{"formula": "PuTe", "sg": "Pm-3m", "xc": "r2SCAN+rVV10", "shortest Pu–Te distance [Å]": 3.30}
{"formula": "La8AuGa2", "sg": "C2/m", "xc": "DFT-r2SCAN", "shortest La–Au distance [Å]": 3.10, "shortest La–Ga distance [Å]": 3.18}
{"formula": "ErPd2Ge", "sg": "Pnma", "xc": "DFT-r2SCAN", "shortest Pd–Ge distance [Å]": 2.50, "shortest Er–Ge distance [Å]": 2.97}
{"formula": "MoPd2Au2", "sg": "P-3m1", "xc": "DFT-r2SCAN", "shortest Mo–Pd distance [Å]": 2.73, "nearest-neighbour Au–Au distance [Å]": 2.81}
{"formula": "BiMn2GaS6", "sg": "P21/m", "xc": "DFT-r2SCAN", "shortest Ga–S distance [Å]": 2.22, "shortest Mn–S distance [Å]": 2.31, "shortest Bi–S distance [Å]": 2.61}
{"formula": "Y2SnS", "sg": "R3m", "xc": "DFT-r2SCAN", "shortest Y–S distance [Å]": 2.71, "shortest Y–Sn distance [Å]": 3.20}
{"formula": "CuTi2Te4", "sg": "Fd-3m", "xc": "r2SCAN+rVV10", "shortest Cu–Te distance [Å]": 2.51, "shortest Ti–Te distance [Å]": 2.79}
{"formula": "Ti5Co2ZnIn2", "sg": "P4/mbm", "xc": "DFT-r2SCAN", "shortest Ti–Co distance [Å]": 2.38, "shortest Ti–Zn distance [Å]": 2.70, "shortest Co–In distance [Å]": 2.84}